CdZn2MgSSeTe2 (#1)
functional: HSE06
formation energy: -0.83 eV per atom

YGa6AlN8 (P-42m), neutral Al-on-Ga antisite (site 1 of 3), 32-atom cell, from the pure elements
functional: PET-MAD-S 1.6 (machine-learned potential)
formation energy: -1.89 eV

NaAcPb2S4 (I4/mmm)
functional: HSE06
electron effective mass: 0.18 electron masses

PtCu4Ag (C2/m)
functional: PET-OMAD-S (machine-learned potential)
shear modulus (Hill average): 46.51 GPa
Young's modulus (Hill average): 127.2 GPa
highest zone-centre vibration of the computed cell: 233.2 cm⁻¹
energy of mixing from PtCu5 and PtAg5 in the C2/m structure: 17.70 meV/atom
Poisson's ratio (Hill average): 0.367
longitudinal speed of sound in a polycrystal: 4.297 km/s

InLi2RbCl6 (#148), neutral In self-interstitial (In_i), 30-atom host supercell, chemical potentials taken from the elemental phases
functional: r²SCAN+D3(BJ)-ATM
remark: doubtful: it includes the strain energy of another functional's geometry
formation energy: 1.35 eV

InY5Se4 (#87), neutral Y self-interstitial (Y_i), 30 atoms per supercell
functional: r²SCAN+SOC
density of states within about 0.4 eV of the Fermi level: 0.410 states/eV per atom

CaFeC, (100) film, about 12 Å thick (on the ordered crystal's own axes), with Sr for the outermost Ca
functional: r2SCAN
work function: 2.89 eV

SnPbBi2O6 (#146)
functional: vdW-DF
electron effective mass: 0.94 electron masses